Computed values

compound & symmetry & system & method & result \\
\hline
F5 Na1 O2 Sn2 & No. 12 & - & r2SCAN+rVV10 & mean atomic volume 16 Å^3/atom \\
YbPtSi & Pnma & - & r2SCAN & formation energy -1.2 eV per atom \\
Sb2 Si1 Zn1 & No. 122 & - & r2SCAN & calculated electronic band gap 0.8 eV \\
C1 Hf4 S1 & No. 62 & - & r2SCAN & net spin moment 0.0 μB per atom \\
Au3 Bi1 In1 & No. 14 & - & r2SCAN+rVV10 & mean atomic volume 22 Å^3/atom \\
Cu3 P1 S4 & No. 31 & - & HSE06 & calculated electronic band gap 2.2 eV \\
TmAgS2 & I41md & - & r2SCAN & formation energy -1.5 eV per atom \\
Cu1 K2 Sb1 & No. 63 & - & r2SCAN+rVV10 & mean atomic volume 32 Å^3/atom \\
Cu1 Ge1 La3 S7 & No. 173 & - & r2SCAN & formation energy -1.8 eV per atom \\
Ba1 H1 Pd1 & No. 63 & - & r2SCAN & mean atomic volume 23 Å^3/atom \\
Rh2 Se4 Zn1 & No. 227 & hydrogen at an interstitial site (H_i) & r2SCAN, against HSE06's band edges & donor energy level below the bottom of the conduction band 0.39 eV; acceptor level of interstitial hydrogen above the valence-band maximum 0.94 eV; depth of the deepest CTL from the closest band edge 0.39 eV \\
Co1 Ni1 Sc1 Si2 & No. 129 & - & r2SCAN & mean atomic volume 14 Å^3/atom \\
Ga2 Ge1 Ir1 La1 & No. 107 & - & r2SCAN & ρ 8.99 g/cm³; energy relative to the most stable decomposition products 1 meV per atom; crystal binding energy relative to isolated atoms 4.92 eV per atom; total density of states (TDOS) at EF 0.42 per eV per atom \\
CuAlS2–3% CuGaS2 solid solution with 10^19.5 cm⁻³ Be doping, grown at 950 °C (Cu share 1, anion share 1) & - & - & VASP (PBEsol with hybrid band edges) & log10 of the p-type carrier density in 1/cm³ 14.71; log10 of the compensating charge density in cm⁻³ 19.37; chemical potential excess over saturation -0.220 eV \\
Cu2 Sn2 Th1 & No. 139 & nonmagnetic calculation & r2SCAN+rVV10 & mean atomic volume 21 Å^3/atom \\
K1 Se4 Zr3 & No. 187 & - & r2SCAN & calculated electronic band gap 0.0 eV \\